crystal	system	functional	remark	segregation energy relative to a substitutional site in bulk Au (negative = favorable segregation) [eV]
lead at the Σ7 (321)[-111] symmetric tilt grain boundary in fcc gold	one Au atom replaced by solute per 0.95 nm² of GB, 3.7 Å from the boundary plane	r²SCAN	this method missed its lab check	-0.26